Calculated properties

Formula & Case & Functional & Remark & d_min(In–O) [angstrom] & Longest In–O bond [angstrom] & Closest In–F contact distance to the adsorbate [angstrom] & Largest In(surface)–F(adsorbate) bond distance [angstrom] \\
\hline
bare bixbyite In2O3(111) & surface In atom (bonded to 4 O, and to 2 F of the adsorbate; 1.0 Å below the adsorbate-free surface's top heavy atom) beside reacted WF6 (split into F5W (on In and O) and F (on In)), coverage 0.56 per nm² & r²SCAN+rVV10 & other products may be lower & 2.11 & 2.13 & 2.26 & 2.31 \\